an O vacancy with added H near the interface of amorphous HfO2 on amorphous SiO2, 5.5 Å into the amorphous SiO2 from interface 1 by r2SCAN meta-GGA (remark: one site in one model; a metastable level in HSE06; the passivant doesn't stay bonded at the defect; its depth differs with its charge; the same calculation in HSE06 missed its lab check) => ε(0/-1) − E_VBM, a-HfO2 2.23 eV